MgAs$_{2}$Cl$_{2}$ (R$\bar{3}$m)
functional: HSE06 with spin-orbit coupling where it matters, over all directions
CBM effective mass: 0.34 m0